Within GFN1-xTB (tight binding), Si$_2$CGe [No. 160] is found to have an electronic DOS in a window of about ±0.4 eV centered on the Fermi energy of 0.137 states/eV per atom. Within PET-OMAD-S+D3(BJ) (machine-learned potential), the (001) facet of ZnTa$_2$O$_6$ (zinc tantalum oxide) [No. 5] (17.5 Å slab) is found to have an E$_{surf}$ of 1.69 J m-2. Pb$_2$CGe [No. 186] was studied in DFT-PBEsol, where its electronic DOS in a window of about ±0.2 eV centered on the Fermi energy equals 0.390 states/eV per atom. Within WC, the Pt-Au-Ag compound Pt$_2$AuAg [No. 12] (remark: doubtful) is found to have a mean carrier speed at the Fermi energy of 6.343 10⁵ m/s.